Computed values

According to rev-vdW-DF2, Al(Me-amd)(C<sub>2</sub>H<sub>5</sub>)<sub>2</sub> adsorbed on Al/Ni-terminated NiAl(110) (Me-amd: N,N'-dimethylacetamidinate) has a change in zero-point energy upon adsorption of 0.07 eV, a net Bader charge of the adsorbate of -0.34 e, a change in work function due to adsorption of one adsorbate per 1.64 nm² of -0.76 eV and an upper end of the adsorbate's harmonic vibrational spectrum of 3083 cm^-1. According to rev-vdW-DF2, WCl6 adsorbed on Si-terminated tetragonal WSi2(112) (remark: some starts fell apart, so it may be short-lived) has a change in zero-point energy upon adsorption of 0.01 eV, a net Bader charge of the adsorbate of -1.28 e, a change in work function due to adsorption of one adsorbate per 1.24 nm² of 0.74 eV and an upper end of the adsorbate's harmonic vibrational spectrum of 386 cm^-1. According to rev-vdW-DF2, Al(C2H5)2Cp adsorbed on Al-terminated Al3Ti(110) has a change in zero-point energy upon adsorption of 0 eV, a net Bader charge of the adsorbate of -0.61 e, a change in work function due to adsorption of one adsorbate per 1.87 nm² of -0.20 eV and an upper end of the adsorbate's harmonic vibrational spectrum of 3127 cm^-1. According to rev-vdW-DF2, AlH2(CH3) adsorbed on Al-terminated γ-TiAl(110) has a change in zero-point energy upon adsorption of 0.05 eV, a net Bader charge of the adsorbate of -1.16 e, a change in work function due to adsorption of one adsorbate per 1.37 nm² of -0.02 eV and an upper end of the adsorbate's harmonic vibrational spectrum of 3010 cm^-1. According to rev-vdW-DF2, the Si-terminated C49-TiSi<sub>2</sub>(021) slab (cell edges a < c < b) with adsorbed SiHBr<sub>3</sub> has a change in zero-point energy upon adsorption of 0.02 eV, a net Bader charge of the adsorbate of -0.04 e, a change in work function due to adsorption of one adsorbate per 1.36 nm² of -0.23 eV and an upper end of the adsorbate's harmonic vibrational spectrum of 2210 cm^-1. According to rev-vdW-DF2, C<sub>2</sub>H<sub>2</sub> adsorbed on the Co(0001) surface has a change in zero-point energy upon adsorption of 0.05 eV, a net Bader charge of the adsorbate of -0.72 e, a change in work function due to adsorption of one adsorbate per 0.85 nm² of -0.48 eV and an upper end of the adsorbate's harmonic vibrational spectrum of 2985 cm^-1. At the rev-vdW-DF2 level, HN(CH3)2 adsorbed on Si-terminated PtSi(011) (axes b < a < c) shows a change in zero-point energy upon adsorption of 0.09 eV, a net Bader charge of the adsorbate of 0.01 e, a change in work function due to adsorption of one adsorbate per 1.58 nm² of -0.92 eV and an upper end of the adsorbate's harmonic vibrational spectrum of 3240 cm^-1. At the rev-vdW-DF2 level, SiF<sub>2</sub> adsorbed on the Mo(110) surface shows a change in zero-point energy upon adsorption of 0.04 eV, a net Bader charge of the adsorbate of -0.46 e, a change in work function due to adsorption of one adsorbate per 1.12 nm² of 0.37 eV and an upper end of the adsorbate's harmonic vibrational spectrum of 839 cm^-1. At the rev-vdW-DF2 level, the cyclo[C(CH<sub>2</sub>CH<sub>3</sub>)CH<sub>2</sub>CH<sub>2</sub>CH<sub>2</sub>CH] surface species on rhodium (111) shows a change in zero-point energy upon adsorption of -0.08 eV, a net Bader charge of the adsorbate of -0.03 e, a change in work function due to adsorption of one adsorbate per 1.01 nm² of -1.19 eV and an upper end of the adsorbate's harmonic vibrational spectrum of 3016 cm^-1. According to rev-vdW-DF2, surface-bound Mo(CO)6 on (10-11)-oriented hexagonal MoSi2 with silicon termination has a change in zero-point energy upon adsorption of 0.02 eV, a net Bader charge of the adsorbate of -0.07 e, a change in work function due to adsorption of one adsorbate per 1.78 nm² of -0.03 eV and an upper end of the adsorbate's harmonic vibrational spectrum of 2098 cm^-1. According to rev-vdW-DF2, the cyclo[CH<sub>2</sub>CH<sub>2</sub>CH<sub>2</sub>CH<sub>2</sub>CHCH] surface species on copper (111) has a change in zero-point energy upon adsorption of -0.01 eV, a net Bader charge of the adsorbate of 0.01 e, a change in work function due to adsorption of one adsorbate per 0.9 nm² of -0.85 eV and an upper end of the adsorbate's harmonic vibrational spectrum of 3026 cm^-1. At the rev-vdW-DF2 level, Al(CH<sub>3</sub>CH(CH<sub>2</sub>)CH<sub>3</sub>)Br<sub>2</sub> adspecies on the (111) surface of Al/Sc-terminated Al<sub>3</sub>Sc shows a change in zero-point energy upon adsorption of -0.02 eV, a net Bader charge of the adsorbate of -0.86 e, a change in work function due to adsorption of one adsorbate per 1.16 nm² of -0.01 eV and an upper end of the adsorbate's harmonic vibrational spectrum of 3003 cm^-1. At the rev-vdW-DF2 level, CpH adsorbed on Sc/Si-terminated ScSi(010) (axes c < a < b) shows a change in zero-point energy upon adsorption of -0.06 eV, a net Bader charge of the adsorbate of -1.14 e, a change in work function due to adsorption of one adsorbate per 1.16 nm² of 0.02 eV and an upper end of the adsorbate's harmonic vibrational spectrum of 3015 cm^-1. According to rev-vdW-DF2, CH2NH adsorbed on Si-terminated HfSi(210) (axes b < c < a) has a change in zero-point energy upon adsorption of 0.07 eV, a net Bader charge of the adsorbate of -1.24 e, a change in work function due to adsorption of one adsorbate per 1.07 nm² of -0.31 eV and an upper end of the adsorbate's harmonic vibrational spectrum of 3308 cm^-1. According to rev-vdW-DF2, the cyclo[C(CH<sub>2</sub>CH<sub>3</sub>)CH<sub>2</sub>CH<sub>2</sub>CH<sub>2</sub>CH<sub>2</sub>CH] surface species on ruthenium (10-15) has a change in zero-point energy upon adsorption of -0.1 eV, a net Bader charge of the adsorbate of -0.19 e, a change in work function due to adsorption of one adsorbate per 1.35 nm² of -0.86 eV and an upper end of the adsorbate's harmonic vibrational spectrum of 3025 cm^-1. According to rev-vdW-DF2, cyclo[CH2CH2CH2CHCH] adsorbed on Si-terminated ZrSi2(021) (axes c < a < b) has a change in zero-point energy upon adsorption of 0.01 eV, a net Bader charge of the adsorbate of -1.21 e, a change in work function due to adsorption of one adsorbate per 0.92 nm² of -0.82 eV and an upper end of the adsorbate's harmonic vibrational spectrum of 2995 cm^-1.